Formula, Space group, System, Functional, Result
GaN, -, "(10-10) film, about 11 Å thick", PBE, lattice parameter a 3.219 Å; cell length b 5.244 Å; mean NN distance 1.911 Å; thickness t measured between outermost atomic centres 9.257 Å
trigonal ordered In0.5Al0.5As0.5Sb0.5(11-20), P3m1, 6.4 Å thin film, LDA, γ_surf 0.53 J/m²
monoclinic AlBr3, C2/m, "two-dimensional (2D) nanosheet, 1-layer slab", r2SCAN+rVV10, cleavage energy E_cl 0.20 J/m²
orthorhombic Hf2TiN3(001), Immm, 18.7 Å thin film, PBEsol, γ_surf 3.15 J/m²